DFT results

[revTPSS] w-boron nitride [P6_3mc], (10-10) facet, d_slab = 6.6 Å: electron affinity χ = 1.06 eV [measured: BN (cubic, F-43m): electron affinity = -0.3 eV]
[EAM (force field)] Ni2Cu5 [C2/m], (001) surface, 14.9 Å film: E_surf = 2.50 J m-2
[GGA-PBE] ordered Sn0.5Si0.5O2 [P2], In substituting for Sn (In(Sn)) (site 2 of 2), 1 in every 6 substituted: lattice parameter along the a axis = 5.213 Å, unit-cell edge length b = 5.821 Å, length of lattice vector c = 9.887 Å, average bond length at the dopant site (4 nearest neighbors) = 2.038 Å, volumetric strain based on volume per atom = 0.867 %
[MACE-MPA-0 (machine-learned potential)] CdZnAl2Ga2O8 [C2/m]: cell volume per atom = 10.8 Å³/atom
[PBEsol+D3(BJ)] zinc-blende aluminum phosphide, (1 1 0) facet, d_slab = 5.8 Å: ionization energy = 5.76 eV
[vdW-DF-cx] SnPbS2 [P4/mmm], (110) surface, 8.8 Å film: calculated electronic band gap = 0.21 eV [measured: bulk SnPbS2 (Pnma): optical gap = 1.05 eV]
[GGA-PBEsol] 2H-zinc selenide, (10-10) facet, d_slab = 14.0 Å: calculated electronic band gap = 1.46 eV [measured: bulk ZnSe (wurtzite, P63mc): band gap = 2.8 eV (0 K, direct)]
[r²SCAN] Au2AgSn [Cmcm], (001) surface, 7.4 Å film: work function = 4.62 eV
[GGA-PBEsol] Ni2PtFe [Pmmm], (1 1 0) facet, d_slab = 6.3 Å: net magnetic moment μ = 1.19 μ_B/atom
[MEAM (force field)] δ-titanium nitride, (0 0 1) facet, d_slab = 19.1 Å: E_surf = 1.77 J m-2
[PET-OMAD-S (machine-learned potential)] Ti2ZrN3 [Immm]: formation energy per atom = -1.92 eV atom⁻¹
[r²SCAN] orthorhombic tin monosulfide [Pnma], (0 1 0) facet, d_slab = 4.0 Å (remark: doubtful: it includes the strain energy of another functional's geometry): E_surf = 0.29 J m-2
[r²SCAN] Mo2WTaSi8 [Pmmm], In substituting for Si (In(Si)) (next to 4 Mo, 5 Si and 1 Ta), In doping level: 6.25%: lattice parameter along the a axis = 3.230 Å, unit-cell edge length b = 6.526 Å, length of lattice vector c = 8.008 Å, average bond length at the dopant site (10 nearest neighbors) = 2.729 Å, volumetric strain based on volume per atom = 2.920 %
[LDA] ordered Hf0.5Zr0.5O2 [Pc], (0 1 0) facet, d_slab = 10.1 Å: ionization energy = 7.21 eV
[LDA] Ti2LiO4 spinel: average DOS within approximately ±0.4 eV of the Fermi level = 0.326 states/eV per atom
[r²SCAN+D3(BJ)] Hf3S5Se [P3m1], Ta substituting for Hf (site 3 of 3), 1 in 12 (remark: doubtful: the moment doesn't fit the electron count, so bands are partly filled on this k-mesh): cell spin magnetic moment = 0.508 Bohr magnetons, largest atomic spin magnetic moment = 0.263 Bohr magnetons
[GGA-PBEsol] SrC2N2S2 [C2/c]: direction-averaged optical dielectric constant = 3.580, n_∞ (orientational average) = 1.892
[MACE-MPA-0 (machine-learned potential)] ZnLa3O4 [P-43m] (remark: doubtful: the cell and its end members may not have kept one structure): mixing enthalpy with respect to F-43m ZnO and F-43m LaO = -100.2 meV per atom
[GFN1-xTB (tight binding)] MgCdGa4O8 [F-43m]: transverse sound velocity v_t of the polycrystalline aggregate = 2.362 km/s, θ_D from elastic constants = 349.5 K
[GGA-PBEsol] WC-type molybdenum mononitride [P-6m2], (11-20) facet, d_slab = 7.2 Å: average DOS within approximately ±0.2 eV of the Fermi level = 0.673 states/eV per atom
[GGA-PBE] PtTiSe2Te2, Sb substituting for Te (Sb(Te)) (next to 3 Ti) in a sheet, 1 in every 8 substituted (remark: doubtful): work function = 4.95 eV
[GGA-PBEsol] AlGaIn2As4 [R3m], Pb substituting for Ga (Pb(Ga)), 1 in every 4 substituted: lattice parameter along the a axis = 4.203 Å, length of lattice vector c = 41.02 Å, average bond length at the dopant site (4 nearest neighbors) = 2.748 Å, volumetric strain based on volume per atom = 2.664 %
[SevenNet-0 (machine-learned potential)] Hf2Si2PI [P4mm], neutral missing I atom (v(I)), 24-atom host supercell, chemical potentials taken from the elemental phases: E_f = 2.57 eV
[PET-OMAD-S (machine-learned potential)] TiWAsP [Imm2]: cell volume per atom = 15.2 Å³/atom
[PBE+D3(BJ)] Al2Ga2N3P [Pm], O substituting for N (O(N)) (site 3 of 3), 1 in every 12 substituted (remark: doubtful: it includes the strain energy of another functional's geometry): ΔE_sub = -1.29 eV
[vdW-DF-C09] SiV2MoO10 [P-4], sheet, 1 layer: ionization energy = 8.42 eV
[rVV10] TaWSSe3 [P3m1]: lattice parameter along the a axis = 3.394 Å, length of lattice vector c = 12.80 Å
[MACE-MPA-0 (machine-learned potential)] Ni2TlSe2 [I4/mmm], (100) surface, 7.6 Å film: E_surf = 0.21 J m-2
[GGA-PBE] β-Sn [I41/amd], (110) surface, 10.3 Å film: average DOS within approximately ±0.2 eV of the Fermi level = 0.622 states/eV per atom
[GGA-PBEsol] W3Ge2Si4 [I4/mmm], neutral missing Si atom (v(Si)) (next to 4 Ge, 1 Si and 5 W), 36-atom host supercell, chemical potentials taken from the elemental phases (remark: doubtful: it includes the strain energy of another functional's geometry): E_f = 2.07 eV
[HSE06@PBE] ordered Si0.5Ge0.5O2 [Cmmm], neutral missing O atom (v(O)) (next to 2 Ge and 1 Si), 24-atom supercell: calculated largest eigenvalue gap in the neighborhood of the Fermi level = 3.013 eV, calculated occupied-unoccupied gap = 3.013 eV
[PET-MAD-S 1.6 (machine-learned potential)] GaInAl2P4 [Pm]: bulk modulus = 76 GPa